* Ti6ZnBi (P-6m2, No. 187), neutral vacancy on the titanium sublattice (V_Ti) (site 2 of 2), 24-site supercell: HSE density of states N(E) averaged over approximately E_F ± 0.4 eV 0.706 states/eV per atom
* RbNbCl6 (R-3m, No. 166): GGA-PBEsol calculated direct gap E_g,dir 2.147 eV
* RbKNaSb (F-43m, No. 216): mBJ calculated largest gap near E_F 1.878 eV, calculated energy gap between occupied and unoccupied states 1.878 eV
* BaPdSb2 (P21/m, No. 11), neutral boron interstitial (B_i), 32-site supercell: r²SCAN displacement d_max of the most displaced host atom 0.980 Å
* lanthanum diselenide (P21/c, No. 14), (0 0 1) slab, film thickness 4.2 Å: r2SCAN+rVV10+SOC (remark: doubtful: it includes the strain energy of another functional's geometry) specific surface energy 0.63 J/m2
* FePd2O6 (P-31m, No. 162), ultrathin sheet, 1-layer-thick film: LDA+U work function 7.43 eV
* Na2PdZnO4 (P2/m, No. 10): LDA (remark: doubtful: the gap is so narrow that the bands may be inverted) m_h* (harmonic average over directions) 1.447 m_e
* ZrTeSe4 (P2/m, No. 10), ultrathin sheet, thickness of 2 layers: LDA ionization potential 5.87 eV
* Rb2KTeH (P4/mmm): HSE lattice parameter a 5.589 Å, c 5.463 Å
* MgPdNiIn (F-43m, No. 216): SCAN (remark: doubtful: it includes the strain energy of another functional's geometry) formation enthalpy -0.44 eV/atom
* RbCuC2 (P42/mmc, No. 131), strontium at the rubidium position (Sr_Rb), 1 in every 8 substituted: optB88-vdW (remark: doubtful: it includes the strain energy of another functional's geometry) substitutional energy -0.40 eV
* Cd2HgSSe2 (P3m1, No. 156), (11-20) slab, film thickness 8.5 Å: r²SCAN ionization potential 5.90 eV
* Pd3AuBi2Sb6 (R-3): GGA-PBEsol calculated band gap 0.00 eV
* Zr3Te (P4/mmm, No. 123), sulfur at the tellurium position (S_Te), 1 in every 8 substituted: r²SCAN substitutional energy -0.17 eV
* ScSiSe3 (R-3, No. 148), ultrathin sheet, thickness of 4 layers: rMS-RPBEl conduction band minimum below the vacuum level 4.64 eV
* KCuTe (P63/mmc, No. 194), (11-20) slab, film thickness 4.4 Å: HSE ⟨d_NN⟩ 2.685 Å, distance between the top and bottom atomic planes of the slab 2.812 Å, minimum nearest-neighbour distance 2.439 Å
* BaCaRu2O8 (P-1, No. 2), nitrogen at the oxygen position (N_O) (4-fold site), 1 in every 24 substituted: r²SCAN substitutional energy 2.87 eV
* Al6P5Sb (P3m1), Si substituting for P (site 5 of 5), 1 in 15: GGA-PBEsol substitutional energy 1.68 eV
* La2Sc (R32), (10-10) surface, 5.3 Å film: HSE calculated band gap 0.00 eV
* Hg2ZnSTe2 (Cm, No. 8), neutral mercury on the tellurium site (Hg_Te) (site 3 of 4), 36-atom simulation cell, with respect to the elemental phases: r²SCAN (remark: doubtful: it includes the strain energy of another functional's geometry) defect formation energy 1.21 eV
* Ta2VMo3 (R-3m, No. 166): PET-OMAD-S (machine-learned potential) polycrystalline transverse sound velocity 2.290 km s⁻¹, Θ_D (elastic) 304.5 K
* AgGa4Al3 (C2/m): HSE calculated band gap 0.00 eV
* Sr4SnP (P4/mmm), (101) surface, 13.1 Å film: SevenNet-0 (machine-learned potential) specific surface energy 0.27 J/m2
* Ca4IrO6 (R-3c), Ba substituting for Ca (6-fold site), 1 in 16: TM total magnetic moment per cell 4 μB, largest single-site spin moment (m_max) 0.616 μB